tetragonal BaWO$_4$ (-3.6% strain applied along the [001] axis) was studied in mBEEF, where its average volume per atom equals 17.1 Å^3/atom.
Within r2SCAN, tetragonal Ge1 Pt2 V1 [I4/mmm] (remark: not the ground state) is found to have a net spin moment of 0.37 Bohr magnetons per atom.
Within LDA, trigonal Hg1 S5 Se1 Zn5 [P3m1] (-1.6% strain applied along the [0001] axis) is found to have a calculated smallest valence-to-conduction band gap at the same k-point of 1.018 eV.
tetragonal Bi2 Ni9 Zn1 [P4/mmm] was studied in SevenNet-0 (machine-learned potential) (remark: without LO-TO splitting), where its maximum zone-center phonon frequency (no LO-TO splitting) equals 235 cm⁻¹.